Compound & Symmetry & System & Method & Remark & Result & experiment \\
\hline
wurtzite GaN & P63mc & +2% biaxial strain in the (0001) plane & Stillinger-Weber (force field) & - & strain energy 11.56 meV atom⁻¹; ⟨σ∥⟩ (tension positive) 7.911 GPa & - \\
hexagonal BAs & P6₃/mmc & under 3 GPa & GFN1-xTB (tight binding) & - & elastic tensor component C44 8.96 GPa; ν (Hill average) 0.287 & BAs (cubic, F-43m) at ambient pressure: Poisson's ratio = 0.22 \\
orthorhombic MgNi₂P & Pnma & - & r2SCAN & - & density of electronic states g(E) within roughly 0.4 eV on either side of the Fermi level 0.363 states/eV per atom & - \\
tetragonal W₄N₃ & I4/mmm & with the lattice vectors of Nb₄N₃ & PBE & - & density of electronic states g(E) within roughly 0.2 eV on either side of the Fermi level 0.858 states/eV per atom & - \\
rhombohedral Ca₂NCl & R3̄m & -3% uniaxial deformation along [0001] & PBE+D3(BJ) & - & computed E_gap 2.3 eV & - \\
hexagonal Cs₂Te & P6₃/mmc & - & HSE06@PBE & - & computed E_gap 2.4 eV & Cs2Te (Pnma): band gap = 3.2 eV (p-type) \\
trigonal TiPb₂S₄Se₂ & P3̄m1 & - & r2SCAN+rVV10 & doubtful: it includes the strain energy of another functional's geometry & E_form -0.5 eV/atom & - \\
trigonal Pt₂Al₃ & P3̄m1 & under 12 GPa & PBE & - & density of electronic states g(E) within roughly 0.2 eV on either side of the Fermi level 0.164 states/eV per atom & - \\